DFT results

* rock-salt EuTe: r2SCAN+rVV10 shear elastic modulus 26.6 GPa, Young's modulus (Y) 64.6 GPa, Poisson ratio (ν) 0.22, crystal density 6.74 g/cc, bulk modulus (K) 37.8 GPa, A^U 1.5; vs experiment: density = 6.48 g/cm³, bulk modulus = 40 GPa
* NbRhPt4 (Cmmm): r2SCAN shear elastic modulus 100 GPa, Young's modulus (Y) 267 GPa, Poisson ratio (ν) 0.33, crystal density 17.7 g/cc, bulk modulus (K) 262 GPa, A^U 0.22
* Mn3Rh13 (Amm2, no. 38): r2SCAN shear elastic modulus 127 GPa, Young's modulus (Y) 322 GPa, Poisson ratio (ν) 0.27, crystal density 11.4 g/cc, bulk modulus (K) 231 GPa, A^U 0.44
* YPd5Ga2 (I4/mmm, no. 139): r2SCAN shear elastic modulus 58.2 GPa, Young's modulus (Y) 154 GPa, Poisson ratio (ν) 0.32, crystal density 9.96 g/cc, bulk modulus (K) 146 GPa, A^U 0.25
* BaMnSe2 (P21/c): r2SCAN+rVV10 shear elastic modulus 13.6 GPa, Young's modulus (Y) 36.4 GPa, Poisson ratio (ν) 0.33, crystal density 4.70 g/cc, bulk modulus (K) 35.0 GPa, A^U 2.6
* BaSr2(AsO4)2 (R-3m, no. 166): r2SCAN shear elastic modulus 42.0 GPa, Young's modulus (Y) 108 GPa, Poisson ratio (ν) 0.29, crystal density 5.23 g/cc, bulk modulus (K) 85.5 GPa, A^U 0.33
* stibnite-type BiSbSe3: r2SCAN+rVV10 shear elastic modulus 15.4 GPa, Young's modulus (Y) 39.5 GPa, Poisson ratio (ν) 0.28, crystal density 6.73 g/cc, bulk modulus (K) 27.1 GPa, A^U 2.2
* Ga(NO2)(NO3)4 (C2, no. 5): r2SCAN+rVV10 shear elastic modulus 8.7 GPa, Young's modulus (Y) 22.8 GPa, Poisson ratio (ν) 0.31, crystal density 2.49 g/cc, bulk modulus (K) 20.0 GPa, A^U 0.39
* Sn2SeS3 (R-3m): r2SCAN+rVV10 shear elastic modulus 21.0 GPa, Young's modulus (Y) 52.2 GPa, Poisson ratio (ν) 0.24, crystal density 4.71 g/cc, bulk modulus (K) 24.2 GPa, A^U 6.0
* C4H14MnN8O6 (P-1, no. 2): r2SCAN+rVV10 shear elastic modulus 8.5 GPa, Young's modulus (Y) 22.9 GPa, Poisson ratio (ν) 0.34, crystal density 1.75 g/cc, bulk modulus (K) 16.5 GPa, A^U 6.6
* Zr2Zn (I4/mmm): r2SCAN shear elastic modulus 44.2 GPa, Young's modulus (Y) 116 GPa, Poisson ratio (ν) 0.31, crystal density 6.72 g/cc, bulk modulus (K) 104 GPa, A^U 1.8
* NiRh3Ge4 (Pm): r2SCAN shear elastic modulus 77.0 GPa, Young's modulus (Y) 200 GPa, Poisson ratio (ν) 0.30, crystal density 9.26 g/cc, bulk modulus (K) 165 GPa, A^U 0.63
* Sc2PtSi2 (C2/m, no. 12): r2SCAN shear elastic modulus 62.4 GPa, Young's modulus (Y) 161 GPa, Poisson ratio (ν) 0.29, crystal density 6.54 g/cc, bulk modulus (K) 128 GPa, A^U 0.30
* AlMo4S8 (F-43m, no. 216): r2SCAN shear elastic modulus 54.6 GPa, Young's modulus (Y) 138 GPa, Poisson ratio (ν) 0.27, crystal density 4.73 g/cc, bulk modulus (K) 98.3 GPa, A^U 0.09
* TaAsTe (Immm, no. 71): r2SCAN shear elastic modulus 59.4 GPa, Young's modulus (Y) 150 GPa, Poisson ratio (ν) 0.26, crystal density 10 g/cc, bulk modulus (K) 101 GPa, A^U 0.38
* Li3GaN2 (Ia-3): r2SCAN shear elastic modulus 97.0 GPa, Young's modulus (Y) 224 GPa, Poisson ratio (ν) 0.16, crystal density 3.61 g/cc, bulk modulus (K) 108 GPa, A^U 0.13; vs experiment: density = 3.35 g/cm³ (cubic, experimental, not X-ray density)